Simulation summary

We ran r²SCAN + SOC on Sr-celsian (strontium aluminosilicate) (C2/c, monoclinic) and found that its valence-band spin-splitting energy is 0.00 meV, its valence-band spin-splitting coefficient α is 0.00 eV Å, its energy separation of the spin-split conduction bands is 0.00 meV and its k-linear conduction-band spin-splitting coefficient is 0.00 eV Å.
When Na2BiAcF8 (Pmmm) is calculated with r²SCAN + SOC, the valence-band spin-splitting energy is 0.00 meV, the valence-band spin-splitting coefficient α is 0.00 eV Å, the energy separation of the spin-split conduction bands is 0.00 meV and the k-linear conduction-band spin-splitting coefficient is 0.00 eV Å.
We ran r²SCAN + SOC on Cs2Mg2SnTe4 (C2/m) and found that its valence-band spin-splitting energy is 0.00 meV, its valence-band spin-splitting coefficient α is 0.00 eV Å, its energy separation of the spin-split conduction bands is 0.00 meV and its k-linear conduction-band spin-splitting coefficient is 0.00 eV Å.
When BaCaSnZn (F-43m, cubic) is calculated with r²SCAN + SOC, the valence-band spin-splitting energy is 17 meV and the energy separation of the spin-split conduction bands is 0.00 meV.
When CuN3 (cuprous azide) (I41/amd, tetragonal) is calculated with r²SCAN + SOC, the valence-band spin-splitting energy is 0.00 meV, the valence-band spin-splitting coefficient α is 0.00 eV Å, the energy separation of the spin-split conduction bands is 0.00 meV and the k-linear conduction-band spin-splitting coefficient is 0.00 eV Å.
We ran r²SCAN + SOC on F6NaSrTl (P-31c, trigonal) and found that its valence-band spin-splitting energy is 0.00 meV, its valence-band spin-splitting coefficient α is 0.00 eV Å, its energy separation of the spin-split conduction bands is 0.00 meV and its k-linear conduction-band spin-splitting coefficient is 0.00 eV Å.
When K2O3SU (Immm, orthorhombic) is calculated with r²SCAN + SOC, the valence-band spin-splitting energy is 0.00 meV, the valence-band spin-splitting coefficient α is 0.00 eV Å, the energy separation of the spin-split conduction bands is 0.00 meV and the k-linear conduction-band spin-splitting coefficient is 0.00 eV Å.
When K3Rb2S3 (I4/m, tetragonal) is calculated with r²SCAN + SOC, the valence-band spin-splitting energy is 0.00 meV, the valence-band spin-splitting coefficient α is 0.00 eV Å, the energy separation of the spin-split conduction bands is 0.00 meV and the k-linear conduction-band spin-splitting coefficient is 0.00 eV Å.